Calculated properties

Compound, Space group, System, Functional, Remark, Formation energy E_f [eV]
LiMg3Ag4, "Im-3m, no. 229", "neutral Ag antisite on the Mg site, 32-atom cell, from the pure elements", PET-MAD-S 1.6 (machine-learned potential), -, 0.49
rutile GeO2, P42/mnm, "neutral H interstitial, 24-atom cell, Ge-rich", GGA-PBEsol, -, 1.61
W3MoS8, "P-6m2, no. 187", "neutral Mo antisite on the W site (site 2 of 2), 36-atom cell, from the pure elements", TPSS, doubtful: it includes the strain energy of another functional's geometry, -0.24
SnSi2C3, "P3m1, no. 156", "neutral vacancy on the Sn sublattice, 24-atom cell, from the pure elements", MS2, doubtful: it includes the strain energy of another functional's geometry, 4.71
LaBiI6, -, "neutral La antisite on the Bi site in a sheet, 32-atom cell, from the pure elements", GGA-PBE, -, -4.25
PdNi2, "P-3m1, no. 164", "neutral vacancy on the Ni sublattice, 27-atom cell, Ni-rich", GGA-PBEsol, -, 1.58
Pt3Se4S2, "R3, no. 146", "neutral vacancy on the S sublattice (site 2 of 2), 36-atom cell, from the pure elements", MACE-MPA-0 (machine-learned potential), doubtful: it includes the strain energy of another functional's geometry, 1.10
barium chloride, "Pnma, no. 62", "neutral vacancy on the Ba sublattice, 24-atom cell, Cl-rich", GGA-PBE, doubtful: it includes the strain energy of another functional's geometry, 0.88
Ti2CSn MAX phase, -, "neutral vacancy on the Ti sublattice, 32-atom cell, from the pure elements", GGA-PBE, -, 3.76
Ga4TeSe3, P3m1, "neutral Ga-on-Te antisite, 32-atom cell, from the pure elements", vdW-DF, doubtful: it includes the strain energy of another functional's geometry, 1.70
LaCI, -, "neutral C vacancy in a sheet, 24-atom cell, from the pure elements", PET-OMat-S (machine-learned potential), -, 1.27
MgZnO2, "P-4m2, no. 115", "neutral Zn antisite on the Mg site, 32-atom cell, from the pure elements", SevenNet-l3i5 (machine-learned potential), -, 2.33